Computed values

Pca2₁ Hf₀.₅Zr₀.₅O₂ with 6.25% Al on cation sites, compensated by vacancies on 1.56% of O sites, (111)-oriented film, ε = 0% (biaxial), one Hf₁₅Zr₁₅Al₂O₆₃ special quasirandom structure, monodomain, x1 along the long cell axis, x3 along P referenced to fluorite; r²SCAN+rVV10; clamped-ion piezoelectric constant e33 0.55 C/m²; relaxed-ion minus clamped-ion piezoelectric constant e33 -2.01 C/m²; clamped-ion elastic constant C33 448 GPa
polar orthorhombic (Pca2_1) HfO₂, Gd on 12.5% of cation sites, Si on 6.25% of cation sites, compensating O vacancies on 3.12% of O sites, fully relaxed (zero stress), one Hf₂₆Gd₄Si₂O₆₂ SQS realization, single ferroelectric domain, Voigt axes 1 ∥ long lattice vector and 3 ∥ P counted from fluorite; r²SCAN+rVV10 (remark: the polar phase is strongly distorted; functionals disagree widely); clamped-ion piezoelectric constant e33 0.41 C/m²; relaxed-ion minus clamped-ion piezoelectric constant e33 -5.26 C/m²
wurtzite ZnO with Mg on 16.7% of the cation sites, (0001) film at +2% biaxial strain, one quasi-random Zn40Mg8O48 cell, single domain; r²SCAN+rVV10; clamped-ion piezoelectric constant e33 -0.52 C/m²; relaxed-ion minus clamped-ion piezoelectric constant e33 2.26 C/m²; clamped-ion elastic constant C33 273 GPa
polar orthorhombic (Pca21) Hf0.5Zr0.5O2 with Y on 6.25% of the cation sites and compensating vacancies on 1.56% of the O sites, (001) film at +2% biaxial strain, one quasi-random Hf15Zr15Y2O63 cell, single domain, axis 1 the long one and 3 along the polarization as counted from fluorite; r²SCAN+rVV10; clamped-ion piezoelectric constant e33 0.55 C/m²; relaxed-ion minus clamped-ion piezoelectric constant e33 -2.54 C/m²; clamped-ion elastic constant C33 410 GPa
wurtzite AlN with Be on 25% of the cation sites and Sn on 25% of the cation sites, stress-free, one quasi-random Al24Be12Sn12N48 cell, single domain; r²SCAN+rVV10; clamped-ion piezoelectric constant e33 -0.50 C/m²; relaxed-ion minus clamped-ion piezoelectric constant e33 2.13 C/m²; clamped-ion elastic constant C33 449 GPa
O-doped wurtzite Al₀.₇₅Sc₀.₂₅N with O on 6.25% of anion sites and charge-compensating vacancies on 2.08% of cation sites, (0001) film, -2% epitaxial strain, one Al₃₅Sc₁₂N₄₅O₃ SQS supercell, single-domain state; r²SCAN+rVV10; clamped-ion piezoelectric constant e33 -0.60 C/m²; relaxed-ion minus clamped-ion piezoelectric constant e33 2.16 C/m²; clamped-ion elastic constant C33 419 GPa
wurtzite GaN with Ca on 12.5% of the cation sites and Si on 12.5% of the cation sites, stress-free, one quasi-random Ga36Ca6Si6N48 cell, single domain; r²SCAN+rVV10; clamped-ion piezoelectric constant e33 -0.76 C/m²; relaxed-ion minus clamped-ion piezoelectric constant e33 1.63 C/m²; clamped-ion elastic constant C33 427 GPa
(Mg, Zr)-codoped w-GaN with Mg on 8.33% and Zr on 8.33% of cation sites, (0001) film, -2% epitaxial strain, one Ga₄₀Mg₄Zr₄N₄₈ SQS supercell, single-domain state; r²SCAN+rVV10; clamped-ion piezoelectric constant e33 -0.93 C/m²; relaxed-ion minus clamped-ion piezoelectric constant e33 1.86 C/m²; clamped-ion elastic constant C33 450 GPa
wurtzite AlN with 8.33% Lu on the cation sublattice, (0001) film, -2% epitaxial strain, one Al₄₄Lu₄N₄₈ SQS supercell, single-domain state; r²SCAN+rVV10; clamped-ion piezoelectric constant e33 -0.56 C/m²; relaxed-ion minus clamped-ion piezoelectric constant e33 1.84 C/m²; clamped-ion elastic constant C33 480 GPa
Pca2₁ HfO₂ with 6.25% Sc on cation sites, compensated by vacancies on 1.56% of O sites, (111)-oriented film, ε = -2% (biaxial), one Hf₃₀Sc₂O₆₃ special quasirandom structure, monodomain, x1 along the long cell axis, x3 along P referenced to fluorite; r²SCAN+rVV10; clamped-ion piezoelectric constant e33 0.60 C/m²; relaxed-ion minus clamped-ion piezoelectric constant e33 -2.12 C/m²; clamped-ion elastic constant C33 472 GPa
Pca2₁ Hf₀.₅Zr₀.₅O₂ with 6.25% Gd on cation sites, compensated by vacancies on 1.56% of O sites, (111)-oriented film, ε = 0% (biaxial), one Hf₁₅Zr₁₅Gd₂O₆₃ special quasirandom structure, monodomain, x1 along the long cell axis, x3 along P referenced to fluorite; r²SCAN+rVV10; clamped-ion piezoelectric constant e33 0.60 C/m²; relaxed-ion minus clamped-ion piezoelectric constant e33 -2.05 C/m²; clamped-ion elastic constant C33 427 GPa
wurtzite AlN with 16.7% Dy on the cation sublattice, zero external stress, random alloy modelled by one Al₄₀Dy₈N₄₈ SQS, no domain walls; r²SCAN+rVV10; clamped-ion piezoelectric constant e33 -0.51 C/m²; relaxed-ion minus clamped-ion piezoelectric constant e33 2.21 C/m²; clamped-ion elastic constant C33 411 GPa
polar orthorhombic (Pca21) ZrO2 with uncompensated vacancies on 1.56% of the O sites, (001) film at 0% biaxial strain, Zr32O63 cell, single domain, axis 1 the long one and 3 along the polarization as counted from fluorite; r²SCAN+rVV10; clamped-ion piezoelectric constant e33 0.67 C/m²; relaxed-ion minus clamped-ion piezoelectric constant e33 -2.52 C/m²; clamped-ion elastic constant C33 413 GPa
Gd,Nb-codoped polar orthorhombic ZrO₂ (Pca2₁) with 3.12% Gd and 3.12% Nb on the cation sites, fully relaxed (zero stress), one Zr₃₀GdNbO₆₄ SQS realization, single ferroelectric domain, Voigt axes 1 ∥ long lattice vector and 3 ∥ P counted from fluorite; r²SCAN+rVV10; clamped-ion piezoelectric constant e33 0.66 C/m²; relaxed-ion minus clamped-ion piezoelectric constant e33 -2.40 C/m²; clamped-ion elastic constant C33 420 GPa
wurtzite GaN with Mg on 16.7% of the cation sites and Nb on 8.33% of the cation sites, stress-free, one quasi-random Ga36Mg8Nb4N48 cell, single domain; r²SCAN+rVV10; clamped-ion piezoelectric constant e33 -0.83 C/m²; relaxed-ion minus clamped-ion piezoelectric constant e33 1.91 C/m²; clamped-ion elastic constant C33 415 GPa
Pca2₁ Hf₀.₅Zr₀.₅O₂ with 6.25% Ga on cation sites, compensated by vacancies on 1.56% of O sites, (111)-oriented film, ε = -1% (biaxial), one Hf₁₅Zr₁₅Ga₂O₆₃ special quasirandom structure, monodomain, x1 along the long cell axis, x3 along P referenced to fluorite; r²SCAN+rVV10; clamped-ion piezoelectric constant e33 0.58 C/m²; relaxed-ion minus clamped-ion piezoelectric constant e33 -2.23 C/m²; clamped-ion elastic constant C33 457 GPa